First-principles data

Compound; Symmetry; Case; Method; Remark; Result
monoclinic HfO2; P21/c; N on O's site next to N on O's site, on the O site with 3 Hf neighbours at a mean 2.08 Å and the O site with 3 Hf neighbours at a mean 2.08 Å, net spin 2 μB at charge +2 and 1 μB at charge +1; HSE06; "the spin is unsure; the host also self-traps holes; such barriers missed their lab check, and real ones can be far lower"; "classical capture barrier from the configuration-coordinate curves (hole capture at charge +1) 0.32 eV; Marcus capture barrier (hole capture at charge +1) 0.32 eV"
AlN(10-10), with one NH2 on each top Al and one H on each top N; -; "Cl atom (bonded to Mo; Cl-Mo 2.31 Å) of intact adsorbed MoO2Cl2, coverage 1.08 per nm²"; r2SCAN on r2SCAN+rVV10 geometries; -; "Bader charge of Cl (ground state) -0.53 e; Bader charge of Cl (with the core hole, counting its charge) 0.11 e; adsorbate's gain of Bader electrons with the core hole (which overstates the charge transfer) 0.22"
AlSc; Pm-3m, #221; molybdenum-for-aluminum substitution (Mo_Al); r2SCAN; -; "Bader charge of Mo -1.63 e; magnetic moment of Mo 0 μB; relaxation volume -0.8 Å³; shortest Mo-Sc distance 2.89 Å; shortest Mo-Al distance 3.28 Å"
O vacancy with added 2 H near the interface of SiO2 on the polar faces of 4H-SiC; -; 2.6 Å into the amorphous SiO2 from interface 1, the Si face, (0001), of 4H-SiC against SiO2; HSE06; "one site in one model; not checked against measurements"; "binding energy (positive if bound) relative to 2 separate atoms of interstitial H 4.1 Å into the amorphous SiO2 (Fermi level at mid-gap of 4H-SiC) 2.54 eV; binding energy (positive if bound) relative to 2 separate atoms of interstitial H 4.1 Å into the amorphous SiO2 (Fermi level at the CBM of 4H-SiC) 2.66 eV"